First-principles data

crystal, symmetry, system, functional, net magnetization [Bohr magnetons per atom]
GdVO4, I41/amd, "(100) surface, 3.6 Å film", PBEsol, 1.2